Simulation summary

| crystal | symmetry | system | method | remark | result |
|---|---|---|---|---|---|
| PbCr2GeO6 | No. 99 | - | rev-vdW-DF2 | - | density 6.377 g/cm³; mean distance to the nearest neighbour 1.912 Å; lattice constant a 3.701 Å; lattice constant c 9.122 Å; mean distance from the Cr site to its first shell of neighbours 1.848 Å |
| Al4P2AsSb | P-42m | -3.6% uniaxial strain along [110] | LDA | without LO-TO splitting | highest zone-center phonon frequency 417 cm⁻¹ |
| ordered Hf0.25Zr0.75S0.5Se1.5 | No. 6 | uniaxial strain ε = -3% along [010] | GFN1-xTB (tight binding) | doubtful: it relaxed to a cell whose proportions differ from the given one's by over 8% | volume 23.7 Å³ per atom |
| ordered InTe0.5S0.5 | No. 43 | - | PET-MAD-S 1.6 (machine-learned potential) | - | transverse speed of sound in a polycrystal 1.660 km/s; elastic Debye temperature 177.7 K |